Calculated properties

We ran r²SCAN+rVV10 on the band of the antisymmetric C-H stretch of CH2 bonded to C and N (2 modes per cell) at the reacting site after the step O-H* + SiMe3(NEt2) → O-SiMe2(NEt2)* + CH4 on amorphous SiO2 with 4.1 OH per nm² (1.5 nm² cell) (remark: one small patch, and a learned potential made the glass; the product may have lower forms) and found that its avg. bond length (stretching bonds) is 1.096 Å and its Cartesian harmonic force constant k coupling the two atoms along their bond is 29.0 eV/Å².